crystal; space group; case; functional; remark; highest Γ-point phonon frequency [cm^-1]
LaZnPO; R-3m, no. 166; -; DFT (PBEsol); without LO-TO splitting; 412
In2AlAsSb2; P3m1; +1% biaxial strain in the (0001) plane; DFT (PBEsol); without LO-TO splitting; 334